First-principles data

According to SevenNet-l3i5 (machine-learned potential), Ba2SiS4 in P21/m has a shear modulus (Hill average) of 11.06 GPa, a Young's modulus (Hill average) of 28.35 GPa, a highest zone-centre vibration of the computed cell of 499.2 cm⁻¹, a Poisson's ratio (Hill average) of 0.282, a longitudinal speed of sound in a polycrystal of 3.181 km/s and a transverse speed of sound in a polycrystal of 1.754 km/s.
At the MACE-MPA-0 (machine-learned potential) level, tetragonal ZnCu4S4Te in I-4, No. 82 shows a shear modulus (Hill average) of 16.86 GPa, a Young's modulus (Hill average) of 46.76 GPa, an elastic constant C11 of 83.86 GPa, an elastic constant C12 of 58.61 GPa, an elastic constant C13 of 63.22 GPa and an elastic constant C33 of 80.33 GPa.
At the PET-MAD-S 1.6 (machine-learned potential) level, monoclinic Tl2Sn2S3 in C2/m, No. 12 shows a shear modulus (Hill average) of 13.84 GPa, a Young's modulus (Hill average) of 35.04 GPa, a highest zone-centre vibration of the computed cell of 260.7 cm⁻¹, a Poisson's ratio (Hill average) of 0.266, a longitudinal speed of sound in a polycrystal of 2.596 km/s and a transverse speed of sound in a polycrystal of 1.467 km/s.
At the PET-OMat-S (machine-learned potential) level, cubic TiCrNiAl in F-43m, No. 216 shows a shear modulus (Hill average) of 60.36 GPa, a Young's modulus (Hill average) of 158.7 GPa, an elastic constant C11 of 193.4 GPa, an elastic constant C12 of 117.3 GPa, an elastic constant C44 of 82.21 GPa and a Poisson's ratio (Hill average) of 0.315.
At the PET-OMat-S (machine-learned potential) level, Sc6Ir3CuAg2 in Immm shows a shear modulus (Hill average) of 42.75 GPa, a Young's modulus (Hill average) of 114.6 GPa, a highest zone-centre vibration of the computed cell of 271.4 cm⁻¹, an energy of mixing from Sc2IrCu and Sc2IrAg in the Fm-3m structure of -0.106 meV/atom, a Poisson's ratio (Hill average) of 0.341 and a longitudinal speed of sound in a polycrystal of 4.501 km/s.
According to HSEsol, tetragonal YTaAs in I4/mmm, No. 139 has a shear modulus (Hill average) of 77.40 GPa, a Young's modulus (Hill average) of 195.1 GPa, an elastic constant C11 of 202.3 GPa, an elastic constant C12 of 142.1 GPa, an elastic constant C13 of 71.15 GPa and an elastic constant C33 of 247.8 GPa.
According to PET-OMat-S+D3(BJ) (machine-learned potential), cubic NbRuBi in F-43m, No. 216 has a shear modulus (Hill average) of 47.51 GPa, a Young's modulus (Hill average) of 129.6 GPa, an elastic constant C11 of 237.5 GPa, an elastic constant C12 of 119.9 GPa, an elastic constant C44 of 41.19 GPa and a Poisson's ratio (Hill average) of 0.364.
According to PET-OMAD-S (machine-learned potential), orthorhombic ordered PbGe0.5Si3.5 in Imm2, No. 44 has a shear modulus (Hill average) of 28.17 GPa, a Young's modulus (Hill average) of 73.99 GPa, a Poisson's ratio (Hill average) of 0.313, a longitudinal speed of sound in a polycrystal of 4.642 km/s, a transverse speed of sound in a polycrystal of 2.420 km/s and an elastic Debye temperature of 281.1 K.
At the GGA-PBEsol level, trigonal In6AsSb5 in P3m1, No. 156 shows a shear modulus (Hill average) of 20.56 GPa, a Young's modulus (Hill average) of 53.37 GPa, an elastic constant C11 of 75.33 GPa, an elastic constant C12 of 30.88 GPa, an elastic constant C13 of 25.94 GPa and an elastic constant C33 of 80.41 GPa.
At the PET-OMat-S+D3(BJ) (machine-learned potential) level, rhombohedral Y2GeBr2 in R-3m, No. 166 shows a shear modulus (Hill average) of 15.85 GPa, a Young's modulus (Hill average) of 39.85 GPa, an elastic constant C11 of 69.67 GPa, an elastic constant C12 of 17.98 GPa, an elastic constant C13 of 13.59 GPa and an elastic constant C33 of 33.18 GPa.
According to PET-OMat-S+D3(BJ) (machine-learned potential), trigonal Sn2TeSe6 in P-31m, No. 162 has a shear modulus (Hill average) of 16.08 GPa, a Young's modulus (Hill average) of 41.55 GPa, an elastic constant C11 of 88.00 GPa, an elastic constant C12 of 28.01 GPa, an elastic constant C13 of 20.04 GPa and an elastic constant C33 of 30.85 GPa.
At the PET-OMat-S (machine-learned potential) level, Cd2ScGe in P4/mmm shows a shear modulus (Hill average) of 27.52 GPa, a Young's modulus (Hill average) of 72.47 GPa, an elastic constant C11 of 102.3 GPa, an elastic constant C12 of 71.61 GPa, an elastic constant C13 of 44.66 GPa and an elastic constant C33 of 80.86 GPa.
According to PET-OMAD-S+D3(BJ) (machine-learned potential), monoclinic Cu2ZrS3 in C2/m, No. 12 has a shear modulus (Hill average) of 28.15 GPa, a Young's modulus (Hill average) of 74.41 GPa, a Poisson's ratio (Hill average) of 0.322, a longitudinal speed of sound in a polycrystal of 4.575 km/s, a transverse speed of sound in a polycrystal of 2.345 km/s and an elastic Debye temperature of 304.1 K.
At the PET-OMAD-S (machine-learned potential) level, tetragonal BeLi2Br4 in I-42m, No. 121 shows a shear modulus (Hill average) of 4.72 GPa, a Young's modulus (Hill average) of 12.65 GPa, an elastic constant C11 of 16.15 GPa, an elastic constant C12 of 9.10 GPa, an elastic constant C13 of 14.08 GPa and an elastic constant C33 of 21.69 GPa.
At the GGA-PBEsol level, trigonal CaMg2P2O8 in P-3, No. 147 shows a shear modulus (Hill average) of 30.47 GPa, a Young's modulus (Hill average) of 81.85 GPa, an elastic constant C11 of 135.7 GPa, an elastic constant C12 of 60.76 GPa and an elastic constant C13 of 65.94 GPa.
At the Stillinger-Weber (force field) level, monoclinic ordered ZnS0.5Se0.25Te0.25 in Pm, No. 6 shows a shear modulus (Hill average) of 35.48 GPa, a Young's modulus (Hill average) of 93.54 GPa, a Poisson's ratio (Hill average) of 0.318, a longitudinal speed of sound in a polycrystal of 5.250 km/s, a transverse speed of sound in a polycrystal of 2.711 km/s and an elastic Debye temperature of 318.3 K.